Computed values

[r²SCAN] Zn₄SSe₂Te (Pmm2), +1.2% shear deformation between [100] and [010]: min. optical phonon freq. at Γ (imag. as negative) = 53.47 cm-1
[HSE06] RbCuO2 (Cmcm): calculated energy band gap = 3.00 eV
[PBEsol] barium strontium copper oxide Ba₂SrCu₃O₆ (C2/m), (100)-plane biaxial strain: +0.8%: cell volume per atom = 14.3 A^3/atom
[HSE06] TiWRuC (P-6m2): cell volume per atom = 12.4 A^3/atom